We ran PBE on the (100) Nb1 Re1 Si4 surface (space group C2/m) (11.9 Å film) and found that its density of electronic states g(E) within roughly 0.2 eV on either side of the Fermi level is 0.486 states/eV per atom.
When a (111) surface slab of Co (about 8 Å thick, with Fe for the outermost Co) is calculated with PBEsol, the density of electronic states g(E) within roughly 0.2 eV on either side of the Fermi level is 1.223 states/eV per atom, the DOS spin polarization near EF is -54.10 % and the largest local spin magnetic moment μ_spin is 2.418 Bohr magnetons.
When the (101) La1 P2 Ru2 surface (space group I4/mmm) (3.8 Å film) is calculated with PBEsol, the density of electronic states g(E) within roughly 0.2 eV on either side of the Fermi level is 1.034 states/eV per atom.
When the (10-10) surface of LiAg (space group R-3m) (6.8 Å film) is calculated with PBEsol, the density of electronic states g(E) within roughly 0.2 eV on either side of the Fermi level is 0.331 states/eV per atom.
When C1 Ge3 (space group P3m1) is calculated with vdW-DF-cx, the density of electronic states g(E) within roughly 0.2 eV on either side of the Fermi level is 0.122 states/eV per atom.
Experimentally, Fe (Im-3m) has an ordered moment of 2.2 μB (bcc, for Fe, 0 K, neutron diffraction). When bcc Fe is calculated with PBEsol, the density of electronic states g(E) within roughly 0.2 eV on either side of the Fermi level is 0.960 states/eV per atom, the average Fermi velocity is 3.987 10⁵ m/s, the DOS spin polarization near EF is 47.42 % and the largest local spin magnetic moment μ_spin is 2.185 Bohr magnetons.
When Fe1 Mn1 (space group P4/mmm) is calculated with WC (remark: doubtful), the density of electronic states g(E) within roughly 0.2 eV on either side of the Fermi level is 1.483 states/eV per atom and the average Fermi velocity is 3.224 10⁵ m/s.
When ordered Sn0.5Ge0.5Se2 (space group P2/m) is calculated with rev-vdW-DF2, the density of electronic states g(E) within roughly 0.2 eV on either side of the Fermi level is 0.226 states/eV per atom.
When Pd1 Se1 (space group P6_3/mmc) is calculated with PW91, the density of electronic states g(E) within roughly 0.2 eV on either side of the Fermi level is 0.463 states/eV per atom.
When a (0001) surface slab of La (about 9 Å thick, with Sc for the outermost La) is calculated with LDA (VWN) (remark: doubtful: the average over energy may be far from the value at the Fermi level itself, and can even change the other way), the density of electronic states g(E) within roughly 0.2 eV on either side of the Fermi level is 3.446 states/eV per atom.
When ordered W0.6Mo0.4 (space group C2/m) is calculated with rev-vdW-DF2, the density of electronic states g(E) within roughly 0.2 eV on either side of the Fermi level is 0.520 states/eV per atom.
When the (010) Hf2 Nb3 surface (space group Fmmm) (4.9 Å film) is calculated with PBE, the density of electronic states g(E) within roughly 0.2 eV on either side of the Fermi level is 1.493 states/eV per atom.
We ran PBEsol on the (001) Co1 Fe1 surface (space group Imma) (11.9 Å film) and found that its density of electronic states g(E) within roughly 0.2 eV on either side of the Fermi level is 0.780 states/eV per atom, its DOS spin polarization near EF is -54.51 % and its largest local spin magnetic moment μ_spin is 2.823 Bohr magnetons.
When the (11-20) In1 N1 Ti1 Zr1 surface (space group P-6m2) (8.0 Å film) is calculated with r2SCAN, the density of electronic states g(E) within roughly 0.2 eV on either side of the Fermi level is 0.563 states/eV per atom.
When the (100) Co1 Ge1 Pt1 Si1 surface (space group Pmn2_1) (5.2 Å film) is calculated with optB86b-vdW, the density of electronic states g(E) within roughly 0.2 eV on either side of the Fermi level is 0.624 states/eV per atom.
We ran r2SCAN on the (100) Ba1 Ni1 S2 surface (space group P4/nmm) (4.4 Å film) and found that its density of electronic states g(E) within roughly 0.2 eV on either side of the Fermi level is 0.515 states/eV per atom.